{"formula": "alpha-calcium pentafluoroaluminate", "sg": "C2/c", "case": "substitutional Pb on the Al site (Pb_{Al}), sublattice concentration 1/4", "xc": "SCAN", "remark": "doubtful: it includes the strain energy of another functional's geometry", "substitution energy E_sub [eV]": 8.08}
{"formula": "B1 zinc(II) oxide", "case": "(001) facet, 12.8 Å thick", "xc": "GGA-PBEsol", "E_vac − E_VBM [eV]": 5.18, "observed": "ZnO (P63mc): ionisation energy = 7.3 eV (n-type, photoelectric emission)"}